Calculated properties

Calculations on Zn9Cu2La3 (#71) with DFT (r2SCAN) yield an elastic constant (C44) of 25.4 GPa, an elastic constant (C55) of 21.9 GPa and an elastic constant (C66) of 41.8 GPa.
Calculations on InCuRhZr (#216) with DFT (r2SCAN) yield an elastic constant (C11) of 189 GPa, an elastic constant (C12) of 136 GPa and an elastic constant (C44) of 64.0 GPa.